At the PBEsol on HSE06 geometries level, the Sc–Li complex (Sc(Hf)–Liᵢ) in monoclinic HfO₂ in P2₁/c (q = +1, S = 1/2, approximately C1 symmetry) shows a total net spin on hafnium atoms of -0.04 electrons, a total net spin on lithium atoms of 0.00 electrons, a total net spin on oxygen atoms of 1.05 electrons and a total net spin on scandium atoms of -0.01 electrons.
At the DD-PBE0 on HSE06 geometries level, the Si–Ti complex (Si(Hf)–Ti(Hf)) in zircon-type HfSiO₄ (q = +1, S = 1/2, approximately C1 symmetry) shows a total net spin on hafnium atoms of -0.01 electrons, a total net spin on oxygen atoms of 1.03 electrons, a total net spin on silicon atoms of -0.01 electrons and a total net spin on titanium atoms of 0.00 electrons.
According to r2SCAN on HSE06 geometries, the Hf–Y complex (Hf(Zr)–Y(Zr)) in baddeleyite (ZrO₂) (+1 charge state, S = 1, near-C1 symmetry) has a total net spin on hafnium atoms of 0.00 electrons, a total net spin on oxygen atoms of 2.08 electrons, a total net spin on yttrium atoms of -0.01 electrons and a total net spin on zirconium atoms of -0.07 electrons.